Computed values

At the r²SCAN level, SrAg2Bi2 (P4/nmm) shows a lattice constant a of 4.778 Å, a lattice constant c of 12.44 Å, a density of 8.434 g/cm³, a mean distance to the nearest neighbour of 3.002 Å and a shortest distance between two atoms of 2.763 Å.
At the r²SCAN level, the In_Ga defect (site 1 of 2) in monoclinic Ga3Cu11 (Pm) (substituted fraction x = 1/6) shows a density of states within about 0.4 eV of the Fermi level of 0.287 states/eV per atom.
At the HSE level, the P_N defect in tetragonal SnMg2SiN4 (I-42m) (doped with 5% phosphorus) shows a calculated widest gap near the Fermi level of 2.091 eV and a calculated gap between filled and empty levels of 2.091 eV.
At the rVV10 level, a sheet of Zr4Se3Te5 (Pm) (1 layer) shows a work function of 4.97 eV.
According to r²SCAN, a (100)-oriented tetragonal Ba2As surface (I4/mmm) (slab thickness = 9.8 Å) has a density of states within about 0.2 eV of the Fermi level of 0.643 states/eV per atom.
At the HSE level, rhombohedral Sn6CuCo (R-3) (remark: doubtful: it includes the strain energy of another functional's geometry) shows a formation energy of 0.19 eV/atom.
According to r2SCAN0, the Cu_i[0] defect in monoclinic calcium diselenite (C2/c) (32-atom simulation cell) (remark: doubtful: differences from other cells or methods may come from unequal k-meshes, smearings or other settings) has a largest spin moment on one atom of 0.189 μB.
At the PBEsol+SOC level, a (10-10)-oriented hexagonal SnPdU surface (P6_3/mmc) (slab thickness = 8.5 Å) (remark: doubtful: the cells may be in different spin or electronic states, so their differences needn't come from the stated change) shows a density of states within about 0.2 eV of the Fermi level of 1.655 states/eV per atom, a largest spin moment on one atom of 2.361 μB and a largest orbital moment on one atom, in size of 1.396 μB.
According to DFT-LDA, orthorhombic Sn2In2AlPtSr3 (Amm2) (remark: doubtful: it includes the strain energy of another functional's geometry) has an energy of mixing from Sr3PtIn3Sn2 and Sr3PtAl3Sn2 in the P-62m structure of -3.096 meV/atom.
According to r²SCAN, the Rh_Pd defect in monoclinic Ni3PdTiZr2As4 (Pm) (substituted fraction x = 1/4) has a lattice constant a of 6.393 Å, a lattice constant b of 3.793 Å, a lattice constant c of 7.294 Å, a mean distance from the doped site to its 10 nearest neighbours of 2.739 Å and a change in volume per atom of -0.335 %.
At the HSE level, orthorhombic PdCs2Te2 (Pbam) shows a lattice constant a of 7.051 Å, a lattice constant b of 13.40 Å, a lattice constant c of 4.090 Å, a density of 5.393 g/cm³, a mean distance to the nearest neighbour of 2.955 Å and a mean distance from Te to its 2 nearest neighbours of 2.661 Å.
According to TM, a (11-20)-oriented film of AuBaGe (slab thickness of about 9 Å, indexed in the ordered cell, Ba atoms nearest the surface replaced with Sr) has a calculated band gap of 0.00 eV.
According to GGA-PBEsol, a (100)-oriented tetragonal VTaGe surface (P4/nmm) (slab thickness = 5.4 Å) has a density of states within about 0.2 eV of the Fermi level of 0.860 states/eV per atom.
According to HSE12, a (100)-oriented monoclinic Nb2Te3 surface (C2/m) (slab thickness = 18.6 Å) (remark: doubtful: it includes the strain energy of another functional's geometry) has a surface energy of 0.02 J/m2.
According to r²SCAN, a neutral Au-on-In antisite (next to 1 Ag and 8 Au) in Au6AgIn3 (P21/m) (40-atom cell) has a density of states within about 0.4 eV of the Fermi level of 0.307 states/eV per atom.
At the SCAN+rVV10 level, a (100)-oriented triclinic BaSiTe3 surface (P-1) (slab thickness = 22.6 Å) (remark: doubtful: it includes the strain energy of another functional's geometry) shows a surface energy of 0.21 J/m2.
According to r²SCAN, Nb2VNi (Ama2) has a calculated band gap of 0.00 eV.
According to DFT-LDA, the V_C[0] defect (site 2 of 3) in rhombohedral Hf8C5N3 (R-3m) (32-atom simulation cell) has a density of states within about 0.4 eV of the Fermi level of 0.229 states/eV per atom.
According to PET-OMat-S (machine-learned potential), Cu4Ge2S2Te3Se (P1) has a shear modulus (Hill average) of 21.68 GPa, a Young's modulus (Hill average) of 57.62 GPa, a highest zone-centre vibration of the computed cell of 277.6 cm⁻¹, an energy of mixing from Cu2GeSSe2 and Cu2GeSTe2 in the Imm2 structure of 5.841 meV/atom, a Poisson's ratio (Hill average) of 0.329 and a longitudinal speed of sound in a polycrystal of 3.954 km/s.
At the GGA-PBEsol level, the Lu_Ba defect in cubic barium fluoride (substituted fraction x = 1/8) shows a net spin moment of the cell of 1 μB and a largest spin moment on one atom of 0.024 μB.
At the r²SCAN level, a (110)-oriented L21 AlMn2Ti surface (slab thickness = 4.2 Å) (remark: doubtful) shows a work function of 4.04 eV.
At the N12 level, CsGaH4 (Pnma) shows a calculated widest gap near the Fermi level of 5.058 eV and a calculated gap between filled and empty levels of 5.058 eV.
According to mBJ, MgZnBiSbN4 (Pc) has a mean electron effective mass of 0.60 m_e.
According to r²SCAN, Hf3TiN4 (Cmmm) has a density of states within about 0.4 eV of the Fermi level of 0.362 states/eV per atom.